First-principles data

Compound, Symmetry, Case, Functional, Result
SrFe₄Sb₁₂, "Im3̄, #204", "Ru(Fe) center, 12.5% Ru-doped", revPBE, net spin moment of the cell 3.898 μB; largest spin moment on one atom 0.820 μB
TaWN₂, "Pmm2, #25", "Sb(W) center, 25% Sb-doped", r2SCAN meta-GGA, lattice constant a 2.954 Å; lattice constant b 2.943 Å; lattice constant c 5.080 Å; mean distance from the doped site to its 6 nearest neighbours 2.399 Å; change in volume per atom 4.958 %